Simulation summary

1. La-Zn-In compound La3ZnIn2 [P4/mmm, #123], (110) surface, 10.6 Å film: HSE03+SOC vacuum work function 3.0 eV
2. Mo-Co compound MoCo3 [Pmmn, #59], (100) surface, 6.0 Å film: r²SCAN (remark: doubtful) net spin moment 0.7 μ_B/atom
3. Rh4Ni [Immm], (001) surface, 6.6 Å film: r²SCAN calculated E_g 0.0 eV
4. RuIr [I41/amd]: LDA D(E) averaged from about 0.4 eV below to about 0.4 eV above E_F 0.960 states/eV per atom
5. Rb2AgRhCl6 [Fm-3m], (110) surface, 7.0 Å film: HSE calculated E_g 2.2 eV
6. In3Al3P2As4 [C222, #21], neutral Al-on-In antisite (Al_In) (next to 2 As and 2 P), 24-atom cell, from the pure elements: LAK (remark: doubtful: it includes the strain energy of another functional's geometry) defect formation enthalpy ΔH_f -0.4 eV
7. NbSb13Te21 [R3, #146]: HSE maximum spin magnetic moment on a single atom 1.464 μ_B
8. Sc4PtNi3 [R-3m], (11-20) surface, 11.2 Å film: MACE-MPA-0 (machine-learned potential) surface energy σ 1.1 J/m²
9. TlNbOBr4 [C2], sheet, 1 layer: r²SCAN+rVV10 electron effective mass m* 0.64 mₑ
10. titanium tin nitride Ti3Sn2N5 [C2/m, #12], (100) surface, 10.0 Å film: r²SCAN vacuum work function 3.8 eV
11. Co-Cu-Sn compound CoCuSn4 [R-3m, #166], (11-20) surface, 4.4 Å film: GGA-PBEsol D(E) averaged from about 0.2 eV below to about 0.2 eV above E_F 0.767 states/eV per atom
12. HfGeO4 [P4/nbm]: SevenNet-0 (machine-learned potential) (remark: without LO-TO splitting) ω_max(Γ) 768 1/cm
13. SrRu2GeP [I4mm, #107], Ru-site Co (Co_Ru), 1 in 10: optPBE-vdW (remark: doubtful: it includes the strain energy of another functional's geometry) substitution energy 0.2 eV
14. InGaNSb [Pmn21, #31], N-site O (O_N), 1 in 8: r²SCAN substitution energy -2.0 eV
15. ZrTaCoSi2 [I-4m2], (100) surface, 5.7 Å film: HSE D(E) averaged from about 0.2 eV below to about 0.2 eV above E_F 0.338 states/eV per atom, degree of spin polarisation around E_F 37.16 %, maximum spin magnetic moment on a single atom 1.755 μ_B
16. cadmium mercury zinc selenide Cd2HgZn3Se6 [Cm, #8], Se-site Bi (Bi_Se) (next to 1 Cd, 2 Hg and 1 Zn), 1 in 18: HSE substitution energy 2.5 eV
17. ordered Ba0.5Sr0.5Al2O4 [Imm2, #44], neutral O self-interstitial (O_i), 28-atom cell, from the pure elements: SevenNet-l3i5 (machine-learned potential) defect formation enthalpy ΔH_f 1.3 eV
18. KYSiS4 [P21, #4], Y-site Hf (Hf_Y), 1 in 4: r²SCAN total spin magnetic moment of the cell 1 μ_B, maximum spin magnetic moment on a single atom 0.482 μ_B
19. V3Cr2W3 [Fmmm]: mBEEF (remark: doubtful: it includes the strain energy of another functional's geometry) heat of formation 0.0 eV per atom
20. lanthanum ruthenium iron phosphide LaRuFeP2 [I-4m2, #119], La-site Hf (Hf_La), 1 in 5: PET-MAD-S 1.6 (machine-learned potential) substitution energy 2.8 eV
21. ordered Sb2S0.5Te2.5 [Cm, #8], two-dimensional crystal, 1 layer: r²SCAN+D4 (remark: doubtful) CBM depth below vacuum 4.1 eV
22. chromium antimonide Cr15Sb [I41/amd, #141], far pair: MS0 (remark: doubtful: it includes the strain energy of another functional's geometry) pair interaction energy (negative = attractive) 0.430 eV
23. Sr-Ca-La compound Sr2Ca4La [P3m1, #156], (11-20) surface, 9.7 Å film: GGA-PBEsol surface energy σ 0.5 J/m²
24. sodium peroxide (NaO) [P63/mmc, #194], neutral He in an interstitial position (He_i), 32-atom cell, O-rich: MS-B86bl (remark: doubtful: it includes the strain energy of another functional's geometry) defect formation enthalpy ΔH_f 1.0 eV
25. CaTlSbCl6 (11-20) [P312, #149], 10.5 Å film: HSE surface energy σ 0.1 J/m²
26. hexagonal cobalt(II) sulfide (10-10), 8.6 Å film: HISS (remark: doubtful: it includes the strain energy of another functional's geometry) surface energy σ 0.6 J/m²
27. ordered PtS0.5Te1.5 [C2/m, #12], two-dimensional crystal, 2 layers: LDA vacuum work function 4.7 eV
28. K2NaSbCl6 [R3], Ra substituting for K (site 2 of 2), 1 in 8: r²SCAN0 (remark: doubtful: the k-mesh, or the interpolation on it, may be too coarse) calculated ε(lowest unoccupied) − ε(highest occupied) 0.469 eV
29. MgCu2SiS2Se2 (110) [Fmm2, #42], 8.3 Å film: GGA-PBEsol surface energy σ 0.7 J/m²
30. strontium arsenide (Sr3As2) [Immm, #71]: LDA G_VRH 9.90 GPa, VRH Young's modulus 26.89 GPa, ν_VRH 0.358, polycrystalline longitudinal sound velocity 3.500 km/s, v_t (polycrystal) 1.644 km/s, θ_D from the mean sound velocity 164.7 K
31. Sr-Au-Sn compound SrAuSn2 [Cmcm, #63], (001) surface, 4.6 Å film: r²SCAN (remark: doubtful) D(E) averaged from about 0.2 eV below to about 0.2 eV above E_F 0.866 states/eV per atom
32. gallium telluride Ga7Te10 [R32, #155], Ga-site Zr (Zr_Ga) (site 1 of 3), 1 in 14: r²SCAN total spin magnetic moment of the cell 0.999 μ_B, maximum spin magnetic moment on a single atom 0.501 μ_B